compound, space group, case, theory, remark, energy per atom referenced to the P1-ordered phase with 75% unlike pairs [meV atom⁻¹]
ordered Cs2SeTe0.5S1.5, Cc, P1 atomic arrangement with 38% mixed pairs, PET-MAD-S 1.6 (machine-learned potential), doubtful: a label or description may not fit the structure that was computed, -4.158